DFT results

elementary step Zn(Me-amd)(C₂H₅)* → Zn(C₂H₅)* + Me-amd* on the Co(0001) surface, Me-amd: N,N'-dimethylacetamidinate
functional: harmonic transition-state theory on r²SCAN+rVV10//rev-vdW-DF2
remark: the same calculation in rev-vdW-DF2 missed its lab check on barriers; no saddle, as the path falls straight to the products; a reactant or product has no intact minimum
base-10 logarithm of the per-site reverse rate constant in s⁻¹ at 300 °C and unit coverages: 5.9

reaction RuO(cymene)* → RuO* + cymene* on Ru(10-11), cymene: p-cymene
functional: harmonic transition-state theory on rev-vdW-DF2
remark: this method missed its lab check on barriers; the barrier may be far too high, as the path may not begin at the reactant's lowest pose
base-10 logarithm of the per-site reverse rate constant in s⁻¹ at 300 °C and unit coverages: 3.5

decomposition of surface-bound Si₂H₆ to surface-bound SiH₃SiH₂ and H on Si-terminated PtSi(011) (b < a < c) bearing an F precoverage of 5.1 per nm², lateral cell area: 1.58 nm²
functional: harmonic transition-state theory on r²SCAN+rVV10//rev-vdW-DF2
remark: the same calculation in rev-vdW-DF2 missed its lab check on clean surfaces' barriers
base-10 logarithm of the per-site reverse rate constant in s⁻¹ at 300 °C and unit coverages: 9.9

surface reaction Si(CH₃)₃(OC(CH₃)(CHC(CH₃)(O)))(ads) → acac(ads) + Si(CH₃)₃(ads) on Ni(111), acac: acetylacetonate
functional: harmonic transition-state theory on RPBE//rev-vdW-DF2
base-10 logarithm of the per-site reverse rate constant in s⁻¹ at 300 °C and unit coverages: 1.1
log₁₀ of the surface reaction probability per collision from the gas phase at 300 °C: -27.1

*CH₃CH₂OH → *CH₃CHOH + *H on Rh(111) predosed with fluorine to 9.9 atoms nm⁻², lateral cell area: 1.01 nm²
functional: harmonic transition-state theory on r²SCAN+rVV10//rev-vdW-DF2
remark: the same calculation in rev-vdW-DF2 missed its lab check on clean surfaces' barriers; includes a transfer of charge that depends on the cell, and is probably overstated; the slab's lower magnetic state isn't used
base-10 logarithm of the per-site reverse rate constant in s⁻¹ at 300 °C and unit coverages: 2.3

hydrogen transfer from adsorbed Ta(CH₃O)₄(NH₃) to the N-terminated ε-TaN(101̄1) surface to form adsorbed Ta(CH₃O)₄(NH₂)
functional: harmonic transition-state theory on RPBE//rev-vdW-DF2
remark: a bond is so stretched that an adsorbate may be little more than its pieces
base-10 logarithm of the per-site reverse rate constant in s⁻¹ at 300 °C and unit coverages: -1.6

the reaction Al(Me-amd)I2* → AlI2* + Me-amd* on Al/Cu-terminated θ-CuAl2(101), Me-amd: N,N'-dimethylacetamidinate
functional: harmonic transition-state theory on rev-vdW-DF2
remark: this method missed its lab check on barriers; a lower minimum than the products' lies just after the saddle
base-10 logarithm of the per-site reverse rate constant in s⁻¹ at 300 °C and unit coverages: 13.1

the reaction Si2H6* → 2 SiH3* on Si-terminated NbSi2(10-12) precovered with 3.9 N(CH3)2 per nm², 1.53 nm² cell
functional: harmonic transition-state theory on optB88-vdW//rev-vdW-DF2
remark: the same calculation in rev-vdW-DF2 missed its lab check on clean surfaces' barriers; the layer rearranges into a higher form than its reference, and a lower one may exist; an earlier saddle may be higher
base-10 logarithm of the per-site reverse rate constant in s⁻¹ at 300 °C and unit coverages: 4.3
log10(sr) at 300 °C, with sr the reactive sticking coefficient without blocking by the layer: -6.2